r²SCAN predicts that Ni3As2 (trinickel diarsenide) (#72) has an intrinsic London penetration depth from r²SCAN, with any correction for spin-orbit coupling of 56 nm, a clean-limit coherence length (r2SCAN, with any SOC correction) of 2215 nm, a λ⟨ω²⟩ (r2SCAN, with any SOC correction) of 145 meV² and a logarithmic average phonon frequency ω_log of 17.0 meV.

HSE predicts that Li4Sr3Si2N6 (C2/m) has a computed energy band gap of 3.2 eV.